{"compound": "Mg6YAg4", "space_group": "P-6m2", "system": "Vac_Ag⁰ defect (9-fold site), 33 atoms per supercell, pure elements as reference", "method": "r2SCAN", "defect formation energy [eV]": 0.48}
{"compound": "Pt9Zn2Sn", "space_group": "P4/mmm", "system": "Vac_Zn⁰ defect, 24 atoms per supercell, pure elements as reference", "method": "MACE-MPA-0 (machine-learned potential)", "defect formation energy [eV]": 2.18}
{"compound": "Pd14CuBi", "space_group": "Amm2", "system": "Bi_Pd⁰ defect (site 7 of 7), 32 atoms per supercell, pure elements as reference", "method": "PBEsol", "defect formation energy [eV]": -0.57}
{"compound": "Sn2Si5C6Ge", "space_group": "P1", "system": "neutral Ge-on-Si antisite (site 3 of 5), 28-atom cell, from the pure elements", "method": "r2SCAN", "defect formation energy [eV]": 0.83}
{"compound": "YAgS2", "space_group": "P3m1", "system": "neutral Y-on-Ag antisite, 36-atom cell, from the pure elements", "method": "rVV10", "remark": "doubtful: it includes the strain energy of another functional's geometry", "defect formation energy [eV]": -1.06}
{"compound": "La8Sb5Te", "space_group": "I-4", "system": "Vac_Sb⁰ defect (site 1 of 2), 28 atoms per supercell, pure elements as reference", "method": "PET-OMAD-S (machine-learned potential)", "defect formation energy [eV]": 2.72}
{"compound": "Mg7Zn", "space_group": "P3m1", "system": "neutral Mg-on-Zn antisite, 72-atom cell, Mg-rich", "method": "LAK", "remark": "doubtful: it includes the strain energy of another functional's geometry", "defect formation energy [eV]": 0.00}
{"compound": "Ti5NbCN5", "space_group": "P3m1", "system": "C_N⁰ defect (site 1 of 5), 48 atoms per supercell, pure elements as reference", "method": "r2SCAN", "defect formation energy [eV]": 1.62}
{"compound": "Sn3Ge5Si4", "space_group": "Cm", "system": "Sn_Si⁰ defect (next to 1 Ge and 3 Sn), 36 atoms per supercell, pure elements as reference", "method": "PBEsol", "defect formation energy [eV]": 0.29}
{"compound": "V4HfTiO10", "space_group": "Amm2", "system": "Va_O⁰ defect (next to 1 Hf and 2 V), 48 atoms per supercell, pure elements as reference", "method": "WC", "remark": "doubtful: it includes the strain energy of another functional's geometry", "defect formation energy [eV]": 6.09}
{"compound": "Sc8Si3Te4Se", "space_group": "R-3m", "system": "neutral Si interstitial, 32-atom cell, from the pure elements", "method": "HSE06", "remark": "doubtful: it includes the strain energy of another functional's geometry", "defect formation energy [eV]": 2.85}
{"compound": "InGa3AlSb5", "space_group": "P1", "system": "Vac_Sb⁰ defect (next to 2 Ga and 2 In), 30 atoms per supercell, pure elements as reference", "method": "LDA", "remark": "doubtful: it includes the strain energy of another functional's geometry", "defect formation energy [eV]": 2.43}